Simulation summary

- AlTi₆SiC₄ (P6̄m2), under 8 GPa: PBE volume 12 Å^3/atom